Computed values

Crystal; Space group; System; Theory; Remark; Result
Br6Cs2V; #225; Sb_V center, substitution level 1/4; HLE16; -; "cell spin magnetic moment 3.997 μ_B; largest local magnetic moment (spin contribution) 2.097 μ_B"
Ga5In3S2Se6; #6; v_S⁰ center (next to 3 Ga), 32-site supercell; DD-RSH-CAM; doubtful: the cell, or its vacuum, may be too small for this result; "calculated largest spacing between adjacent energy levels near the Fermi level 1.585 eV; calculated E_LUMO − E_HOMO 1.585 eV"
InGaS3; Cmc21; sheet, 1 layer; rev-vdW-DF2; -; orientationally averaged effective hole mass (harmonic average) 0.766 m₀
CuHf4Pd (110); #123; 11.2 Å slab; HSEsol; doubtful: it includes the strain energy of another functional's geometry; specific surface energy 2.06 J/m2
tavorite FFeO4S; #15; N_O center (site 1 of 2), substitution level 1/16; DFT (r2SCAN); not the ground state; "average distance from the impurity site to its closest neighbour 1.567 Å; relative change in mean atomic volume 2.346 %"
Cl6CsInMn (11-20); #149; 13.1 Å slab; r²SCAN+rVV10; -; net spin moment 0.56 μ_B/atom
Hf3N7Nb2Zr2; #160; Bi_Nb center (site 2 of 2), Bi doping level: 16.7%; SG4; -; density of states within about 0.4 eV of the Fermi energy 0.324 states/eV per atom
WMn2Al; Fm-3m; (110) surface, 8.3 Å film; DFT (LDA); -; net spin moment 0.45 μ_B/atom